Computed values

We ran DFT-HSE06 on ZnCa2P2 in P21/c and found that its theoretical minimum direct energy gap is 1.94 eV and its bandgap calculated with spin–orbit coupling (SOC) is 1.93 eV.

We ran r2SCAN shifted to the HSE06 gap on BaSrCaWO6 in P-1 and found that its direct absorption onset at α = 1 μm⁻¹ is 4.81 eV, its theoretical absorption edge offset above E_g is 0.30 eV, its direct absorption onset at α = 10 μm⁻¹ is 4.97 eV, its coefficient of direct absorption for 589 nm light is 0.00 per μm and its η_max of an ideal 0.5 μm thick solar cell (direct transitions only) is 0.0 %.

When TiV2Te6 in P-1 is calculated with r2SCAN+rVV10, the elastic modulus c45 is -3.5 GPa, the elastic modulus c46 is -1.5 GPa and the elastic modulus c56 is 0.8 GPa.

When Cu4Al in P213 is calculated with DFT-r2SCAN, the volume per atom is 12.2 A^3/atom.

We ran DFT-r2SCAN on InSnF5 in Immm and found that its theoretical minimum direct energy gap is 3.97 eV and its bandgap calculated with spin–orbit coupling (SOC) is 2.78 eV.

When ZnAuMg2Ba in I4mm is calculated with DFT-r2SCAN, the volume per atom is 25.5 A^3/atom.

We ran r2SCAN+rVV10 on C12H13BrO2 in C2 and found that its electron density-of-states effective mass is 3.4 mₑ, its effective DOS N_c (T = 300 K) is 1.6e+20 cm^-3, its energy separation between the two lowest conduction bands is 0.20 eV, its hole DOS mass m_dh is 20 mₑ, its effective DOS N_v (T = 300 K) is 2.2e+21 cm^-3 and its energy offset between the first and second valence bands is 0.00 eV.

We ran DFT-r2SCAN on Sr2Te3O8 in C2/c and found that its electron density-of-states effective mass is 3.6 mₑ, its effective DOS N_c (T = 300 K) is 1.7e+20 cm^-3, its energy separation between the two lowest conduction bands is 0.02 eV, its effective mass (holes) is 15 mₑ, its hole DOS mass m_dh is 20 mₑ and its effective DOS N_v (T = 300 K) is 2.2e+21 cm^-3.

When Zn3Ba in Pmmn is calculated with DFT-r2SCAN, the Ba 5d contribution to N(E_F) in states per eV per Ba atom is 1.20 and the Zn 3d contribution to N(E_F) in states per eV per Zn atom is 0.008.

We ran DFT-HSE06 on LaYIr2P2O2 in P4mm and found that its bandgap calculated with spin–orbit coupling (SOC) is 0.00 eV.

When CrAgCsCl6 in C2 is calculated with r2SCAN+U+rVV10 shifted to the HSE06 gap, the n at 589 nm along the indicatrix axis 32° from the crystallographic c axis is 1.78, the refractive index at 589 nm in a direction 35° from the a axis is 2.09 and the refractive index at 589 nm for light polarized along b is 2.57.

When Fe9ZrHf2 in R-3m is calculated with r2SCAN with spin–orbit coupling, the spin magnetisation is 1.25 T.

We ran r2SCAN+rVV10 on Ga3CsS5 in P21/c and found that its m_n* at 9° to the bc-plane normal is 0.35 mₑ, its effective electron mass in the b direction is 0.38 mₑ and its m_e* (9° from [001]) is 0.55 mₑ.

When Ag4InGa in C2/m is calculated with DFT-r2SCAN, the V_zz(Ag) is 1.99 ×10²¹ V/m², the EFG asymmetry parameter η at the Ag site is 0.54, the V_zz(In) is 10.6 ×10²¹ V/m², the EFG asymmetry parameter η at the In site is 0.36, the In quadrupolar coupling constant C_Q (absolute value) is 197 MHz and the highest NQR transition frequency for In is 32.5 MHz.

When Rb2AgScI6 in Fm-3m is calculated with r2SCAN+rVV10 shifted to the HSE06 gap, the direct absorption onset at α = 10 μm⁻¹ is 3.25 eV, the coefficient of direct absorption for 589 nm light is 0.00 per μm and the η_max of an ideal 0.5 μm thick solar cell (direct transitions only) is 2.9 %.

When Rb2HgSnBr6 in R-3 is calculated with r2SCAN+rVV10, the electron density-of-states effective mass is 0.59 mₑ, the effective DOS N_c (T = 300 K) is 1.1e+19 cm^-3, the energy separation between the two lowest conduction bands is 3.12 eV, the effective mass (holes) is 0.56 mₑ, the hole DOS mass m_dh is 3.0 mₑ and the effective DOS N_v (T = 300 K) is 1.3e+20 cm^-3.